compound	space group	case	functional	remark	substitution energy [eV]
La$_{4}$SbP$_{2}$Se	P2/m	C$_{\mathrm{P}}$ (site 1 of 2), 1 in 8	LDA	doubtful: it includes the strain energy of another functional's geometry	4.32
hafnium germanide (Hf$_{3}$Ge$_{2}$)	P4/mbm	Li$_{\mathrm{Hf}}$ (4-fold site), 1 in 18	PBEsol	-	1.19
uranium antimonide (USb)	Pm-3m	P$_{\mathrm{Sb}}$, 1 in 16	PET-OMat-S (machine-learned potential)	-	-0.58
titanium vanadium carbide (Ti$_{5}$V$_{2}$C$_{3}$)	R-3m	B$_{\mathrm{C}}$ (site 1 of 2), 1 in 12	r²SCAN+D3(BJ)-ATM	doubtful: the cells may differ in a second way, such as a distortion that only some of them made, so their differences needn't come from the stated change	1.47
ordered Mg$_{0.2}$Cd$_{0.4}$Zn$_{0.4}$O	I-4m2	Hg$_{\mathrm{Zn}}$, 1 in 10	vdW-DF3-opt2	doubtful: it includes the strain energy of another functional's geometry	2.59
KGeH$_{3}$	P2$_{1}$/m	Sn$_{\mathrm{Ge}}$, 1 in 6	LDA	doubtful: it includes the strain energy of another functional's geometry	0.35
LaPd4Se2	P42/mnm	S substituting for Se, 1 in 8	TM	doubtful: it includes the strain energy of another functional's geometry	-0.05
LaNiO$_{6}$At	P312	Zr$_{\mathrm{La}}$, 1 in 6	HSE06	doubtful: it includes the strain energy of another functional's geometry	-0.21
RbK2P	Fm-3m	S substituting for P, 1 in 8	r²SCAN	doubtful	-0.48
BaCa$_{4}$Mg intermetallic	P4/mmm	Pb$_{\mathrm{Mg}}$, 1 in 4	r²SCAN	-	-1.55
BaNi$_{2}$Al$_{9}$ intermetallic	P6/mmm	Ag$_{\mathrm{Ni}}$, 1 in 4	TM	doubtful: it includes the strain energy of another functional's geometry	2.77
platinum telluride (PtTe)	R-3m	P$_{\mathrm{Pt}}$, 1 in 14	PET-OMAD-S (machine-learned potential)	doubtful: it includes the strain energy of another functional's geometry	0.32
In$_{5}$As$_{3}$S$_{3}$	Pm	Cd$_{\mathrm{In}}$ (next to 4 As), 1 in 15	HSE06	-	1.19
C15 TiCr$_{2}$	-	Cu$_{\mathrm{Cr}}$, 1 in 16	PET-OMat-S (machine-learned potential)	-	0.79
PdCuAl$_{2}$ intermetallic	Fm-3m	Ni$_{\mathrm{Pd}}$, 1 in 8	r²SCAN	-	0.47
Ba3AlO5	I4/mcm	Pb substituting for Al, 1 in 8	HSE06	-	4.75
barium calcium zinc sulfide (BaCaZnS$_{3}$)	Cmcm	Cd$_{\mathrm{Zn}}$, 1 in 6	HSE06	-	0.60
GeSb$_{2}$Te$_{4}$	R3m	Se$_{\mathrm{Ge}}$, 1 in 4	rVV10	doubtful	0.81
Ti$_{2}$PtCuAl$_{2}$ intermetallic	P-6m2	Hf$_{\mathrm{Ti}}$, 1 in 16	MACE-MPA-0 (machine-learned potential)	-	-0.05
In$_{6}$PAs$_{4}$Sb	P3m1	Mg$_{\mathrm{In}}$ (site 4 of 6), 1 in 18	r²SCAN	-	-0.11
magnesium palladium oxide (Mg$_{2}$PdO$_{4}$)	Cmmm	Pt$_{\mathrm{Pd}}$, 1 in 4	OFR2	doubtful: it includes the strain energy of another functional's geometry	-0.05
calcium copper arsenide (CaCu$_{4}$As$_{2}$)	R-3m	Hg$_{\mathrm{Cu}}$ (next to 4 As and 6 Cu), 1 in 16	r²SCAN+SOC	doubtful: it includes the strain energy of another functional's geometry	1.16
magnesium scandium tantalum oxide (MgScTaO$_{5}$)	Amm2	F$_{\mathrm{O}}$ (site 2 of 6), 1 in 30	PBEsol	-	1.77
spinel ZnGa$_{2}$O$_{4}$	Fd-3m	Pb$_{\mathrm{Ga}}$, 1 in 8	r²SCAN+rVV10	-	4.83
SrY$_{2}$Al$_{9}$ intermetallic	R-3m	Zr$_{\mathrm{Sr}}$, 1 in 4	r²SCAN	-	0.60
RbMg4Sb3	R-3m	Bi substituting for Mg (4-fold site), 1 in 16	LDA	doubtful: it includes the strain energy of another functional's geometry	1.96
alpha′-AlH$_{3}$	-	Zn$_{\mathrm{Al}}$ (site 1 of 2), 1 in 18	r²SCAN	-	3.08
GaS	R-3m	Ir substituting for S, 1 in 14	rMS-RPBEl	doubtful: it includes the strain energy of another functional's geometry	4.49
tantalum silicide (Ta$_{5}$Si$_{3}$)	Fmmm	Bi$_{\mathrm{Si}}$ (9-fold site), 1 in 12	r²SCAN	-	5.28
potassium thallium selenide (KTlSe$_{3}$)	Cmc2$_{1}$	Sn$_{\mathrm{Tl}}$, 1 in 8	PET-OMat-S (machine-learned potential)	-	0.36
3R beta-CuCNS	-	Ga$_{\mathrm{C}}$, 1 in 8	r²SCAN+rVV10	doubtful: it includes the strain energy of another functional's geometry	1.67
barium lutetium tungsten oxide (Ba$_{2}$LuWO$_{6}$)	Fm-3m	Y$_{\mathrm{Lu}}$, 1 in 4	HSE06	-	-0.03